First-principles data

Calculations on a (100)-oriented surface of Au₂PdSn [I4̄m2, no. 119] (6.1 Å film) with DFT-HSE06 (remark: doubtful: it includes the strain energy of another functional's geometry) yield a surface energy σ of 0.91 J/m^2. Calculations on a (010)-oriented surface of Rb₂ZnAsH [P2₁/m, no. 11] (8.4 Å film) with BEEF-vdW (remark: doubtful: it includes the strain energy of another functional's geometry) yield a surface energy σ of 0.40 J/m^2. Calculations on a (100)-oriented surface of LaCoBN [P4/nmm, no. 129] (12.9 Å film) with HSEsol+SOC (remark: doubtful: it includes the strain energy of another functional's geometry) yield a surface energy σ of 2.09 J/m^2. With HISS, we obtain for a (110)-oriented surface of Pd₈Te [I4/mmm, no. 139] (11.7 Å film) (remark: doubtful: it includes the strain energy of another functional's geometry) a surface energy σ of 1.44 J/m^2. Calculations on a (100)-oriented surface of Zn₂SnSiAs₄ [I4̄2m, no. 121] (5.7 Å film) with PET-OMat-S (machine-learned potential) yield a surface energy σ of 0.60 J/m^2. Calculations on a (110)-oriented surface of RbBi₂Br₇ [P1̄, no. 2] (12.7 Å film) with DFT-HSE06 (remark: doubtful: it includes the strain energy of another functional's geometry) yield a surface energy σ of 0.13 J/m^2. With DFT-PBEsol, we obtain for a (110)-oriented surface of TaNiAl₂ [P4/mmm, no. 123] (8.0 Å film) a surface energy σ of 2.08 J/m^2. With PET-OMat-S (machine-learned potential), we obtain for a (100)-oriented surface of IrCu [P4/nmm, no. 129] (10.8 Å film) a surface energy σ of 2.25 J/m^2. With DFT-r2SCAN, we obtain for a (010)-oriented surface of Cd₄HgS₄Se [Imm2, no. 44] (6.3 Å film) a surface energy σ of 0.43 J/m^2. Calculations on a (100)-oriented surface of SrCuGaSi₂ [I4̄m2, no. 119] (4.3 Å film) with MACE-MPA-0 (machine-learned potential) yield a surface energy σ of 0.76 J/m^2. Calculations on a (110)-oriented surface of Nb₈Ni [I4/mmm, no. 139] (20.3 Å film) with DFT-PBEsol yield a surface energy σ of 2.55 J/m^2. Calculations on a (100)-oriented surface of Fe₂Pd₆Cu [Fmmm, no. 69] (5.8 Å film) with PET-OMat-S (machine-learned potential) yield a surface energy σ of 1.61 J/m^2. With DFT-HSE06, we obtain for a (100)-oriented surface of Zr₂N₂O [I4/mmm, no. 139] (12.0 Å film) a surface energy σ of 1.10 J/m^2. With DFT-PBEsol, we obtain for a (110)-oriented surface of Mg₃HfNi₄ [P4/mmm, no. 123] (10.9 Å film) a surface energy σ of 1.49 J/m^2. With DFT-PBEsol, we obtain for a (112̄0)-oriented surface of YCuSi [P6̄m2, no. 187] (8.1 Å film) a surface energy σ of 1.80 J/m^2. Calculations on a (112̄0)-oriented surface of Ti₂VMoC₄ [R3m, no. 160] (4.5 Å film) with MACE-MPA-0 (machine-learned potential) yield a surface energy σ of 2.91 J/m^2.